Formula & Space group & Case & Theory & Result \\
\hline
ZrAgAl & Cmcm & (001) surface, 10.8 Å film & r2SCAN+SOC & density of states within about 0.2 eV of the Fermi level 0.609 states/eV per atom \\
Ni1 Zn4 Zr5 & P4/mmm & (101) surface, 9.6 Å thick & BEEF-vdW & density of states within about 0.2 eV of the Fermi level 0.980 states/eV per atom \\
Ni1 S6 Ti3 & R$\bar{3}$ & (11$\bar{2}$0) surface, 8.6 Å thick & r2SCAN+rVV10 & density of states within about 0.2 eV of the Fermi level 0.378 states/eV per atom \\
Cu4 La3 Ru2 & C2/m & (001) surface, 8.0 Å thick & HSE & density of states within about 0.2 eV of the Fermi level 0.339 states/eV per atom \\
HfPd3 & R-3m & (0001) surface, 11.5 Å film & r2SCAN+D3(BJ) & density of states within about 0.2 eV of the Fermi level 0.213 states/eV per atom \\
Sc3PtNi2 & P4/mmm & (101) surface, 12.0 Å film & BEEF-vdW & density of states within about 0.2 eV of the Fermi level 0.729 states/eV per atom \\
Cu1 In3 Sr1 & I4mm & (100) surface, 6.7 Å thick & optPBE-vdW & density of states within about 0.2 eV of the Fermi level 0.599 states/eV per atom \\
LaScAgGa & F-43m & (110) surface, 10.1 Å film & r²SCAN & density of states within about 0.2 eV of the Fermi level 0.810 states/eV per atom \\
Ag1 Al3 Ti2 & P3m1 & (11$\bar{2}$0) surface, 8.7 Å thick & HSE12s & density of states within about 0.2 eV of the Fermi level 0.460 states/eV per atom \\
Ni1 Pt2 Y3 & P2$_{1}$/m & (001) surface, 10.5 Å thick & GGA-PBEsol & density of states within about 0.2 eV of the Fermi level 0.723 states/eV per atom \\
Nb2 Ru3 Ti1 & P$\bar{3}$m1 & - & AM05 & density of states within about 0.2 eV of the Fermi level 1.346 states/eV per atom \\
Fe3 Ni1 Pt2 & P4/mmm & (110) surface, 5.6 Å thick & r²SCAN & density of states within about 0.2 eV of the Fermi level 0.750 states/eV per atom; spin polarisation near the Fermi level -67.32 %; largest spin moment on one atom 3.473 μB \\